{"formula": "Li2PdH4", "sg": "I4/mmm", "xc": "PET-OMat-S (machine-learned potential)", "mean atomic volume [Å^3/atom]": 9.3}
{"formula": "(0 1 0)-oriented Ni₅CuAl₆ surface", "sg": "Cmmm, orthorhombic", "case": "12.2 Å slab", "xc": "r²SCAN+rVV10", "work function Φ [eV]": 4.84}
{"formula": "(10-10)-oriented wurtzite magnesium telluride surface", "case": "4.0 Å slab", "xc": "DFT-PBEsol", "IP [eV]": 5.84}
{"formula": "TiSTe", "case": "neutral tellurium antisite on the titanium site in a sheet, with +3% equibiaxial in-plane strain applied to a 36-atom cell", "xc": "HSE03", "remark": "doubtful", "IP [eV]": 4.92}
{"formula": "(0001)-oriented corundum-type diindium trioxide surface", "sg": "R-3c, rhombohedral", "case": "4.8 Å slab", "xc": "DFT-PBEsol", "CBM depth below vacuum [eV]": 4.38, "measured": "In2O3 (Ia-3): electron affinity 4.5 eV"}
{"formula": "ordered SnS₁.₅Te₀.₅", "sg": "P3m1, trigonal", "case": "neutral tin vacancy (next to 3 S and 3 Te), supercell size: 24 atoms, reference: pure elements", "xc": "r²SCAN+rVV10", "remark": "doubtful: it includes the strain energy of another functional's geometry", "E_form [eV]": 1.24}
{"formula": "ordered WSe₁.₅S₀.₅", "sg": "Cm, monoclinic", "xc": "PBE+D3(BJ)", "hole effective mass m_h* harmonically averaged over directions [m_0]": 0.787}
{"formula": "PbBi₂Se₄", "sg": "R-3m, rhombohedral", "case": "two-dimensional (2D) nanosheet, 1L", "xc": "DFT-PBE", "calculated energy band gap [eV]": 0.95, "measured": "bulk PbBi2Se4 (R-3m): band gap 0.32 eV"}
{"formula": "(11-20)-oriented 3R-LaCuO₂ surface", "case": "7.6 Å slab", "xc": "LAK", "CBM depth below vacuum [eV]": 1.56}
{"formula": "(1 1 0)-oriented ScTaFeCo surface", "sg": "P4mm, tetragonal", "case": "8.7 Å slab", "xc": "SevenNet-l3i5 (machine-learned potential)", "surface energy [J/m²]": 1.40}
{"formula": "(1 0 0)-oriented In₃Al₂As₂Sb₃ surface", "sg": "Imm2, orthorhombic", "case": "6.7 Å slab", "xc": "rev-vdW-DF2", "IP [eV]": 4.74}
{"formula": "GaVTe4", "sg": "P2/m", "case": "neutral V vacancy, 24-atom cell, from the pure elements", "xc": "PBE+D3(BJ)", "E_form [eV]": 2.05}